Compound & Case & Method & Remark & Energy relative to the polar orthorhombic Pca2_1 film [meV per formula unit] \\
\hline
polar orthorhombic (Pca21) HfO2 with Ce on 6.25% of the cation sites & clamped to the polar phase's (111) plane at -2% biaxial strain, in its own lowest orientation, one quasi-random Hf30Ce2O64 cell & r2SCAN+rVV10 & not checked against measurements & -0.3 \\
antipolar orthorhombic (Pbca) Hf0.5Zr0.5O2 with Sc on 6.25% of the cation sites and compensating vacancies on 1.56% of the O sites & clamped to the polar phase's (111) plane at +1% biaxial strain, in its own lowest orientation, one quasi-random Hf15Zr15Sc2O63 cell & DFT-LDA & not checked against measurements & -10.5 \\
polar o-ZrO₂ with 6.25% of the cations replaced by Y and 1.56% of the O sites left vacant as compensation & clamped to the polar phase's (001) plane at +3% biaxial strain, in its own lowest orientation, one quasi-random Zr30Y2O63 cell & HSE06 on r2SCAN+rVV10 geometries & not checked against measurements & -24.5 \\
Al-doped orthorhombic Pbcn HfO₂ with 6.25% of cation sites doped and charge-compensating O vacancies on 1.56% of O sites & clamped to the polar phase's (001) plane at 0% biaxial strain, in its own lowest orientation, one quasi-random Hf30Al2O63 cell & r2SCAN meta-GGA & not checked against measurements & 36.5 \\
monoclinic P21/c Hf₀.₅Zr₀.₅O₂ with 3.12% cation-site Ca doping and 1.56% of O sites vacant for charge compensation & clamped to the polar phase's (001) plane at -2% biaxial strain, in its own lowest orientation, one quasi-random Zr16Hf15CaO63 cell & HSE06 on r2SCAN+rVV10 geometries & not checked against measurements & -42.9 \\
polar orthorhombic (Pca21) HfO2 & clamped to the polar phase's (011) plane at +2% biaxial strain, in its own lowest orientation & DFT (PBEsol) & not checked against measurements & 0.0 \\
antipolar orthorhombic (Pbca) Hf₀.₅Zr₀.₅O₂ doped with 3.12 cat.% Mg, charge-compensated by oxygen vacancies on 1.56% of the O sites & clamped to the polar phase's (111) plane at +3% biaxial strain, in its own lowest orientation, one quasi-random Zr16Hf15MgO63 cell & HSE06 on r2SCAN+rVV10 geometries & not checked against measurements & 12.3 \\
yttrium and tantalum co-doped ZrO₂, antipolar orthorhombic phase (Pbca), at 6.25% and 6.25% of cation sites, respectively & clamped to the polar phase's (001) plane at -2% biaxial strain, in its own lowest orientation, one quasi-random Zr28Y2Ta2O64 cell & HSE06 on r2SCAN+rVV10 geometries & not checked against measurements & -33.5 \\